Calculated properties

We ran revTPSS on B2 IrAl (Pm-3m) (at 2 GPa) and found that its mean Fermi velocity is 4.114 10⁵ m/s.